## bare Pd(111), surface Pd atom (bonded to 9 Pd, and to Ga of the adsorbate; level with the adsorbate-free surface's top heavy atom; one of 3 alike) beside reacted GaEt3 (split into C2H5Ga (on Pd) and 2 × C2H5 (on Pd)), coverage 0.95 per nm²
r2SCAN+rVV10 results
remark: other products may be lower
minimum Pd–Pd bond length: 2.72 Å
d_max(Pd–Pd): 2.82 Å
Pd–Ga bond length to the adsorbate: 2.42 Å